Computed values

r²SCAN+rVV10 predicts that Br5 Cs2 I1 Nb1 [I4mm] has an electron occupation of the 5p subshell per cesium atom of 6.0, a centre of gravity of the occupied Cs 5p states with respect to the top of the valence band of -8.37 eV, an electron occupation of the 4d subshell per niobium atom of 3.7, an electron occupation of the 5p subshell per iodine atom of 5.4, a centre of gravity of the occupied I 5p states with respect to the top of the valence band of -2.44 eV and an electron occupation of the 4p subshell per bromine atom of 5.4.
r2SCAN gives LaPdAuGe2 [I-4m2] (remark: metallic, and in good metals electrons carry most of the heat) an electronic thermal conductivity κ_e at room temperature estimated using the Wiedemann-Franz law of 35 W/m-K, a bulk modulus divided by modulus of rigidity of 2.52, a longitudinal acoustic velocity of 4.12 km/s, a transverse speed of sound of 2.10 km/s, an average sound velocity of 2.35 km/s, a Θ_D of 257 K and a κ_min of 0.63 W/m-K.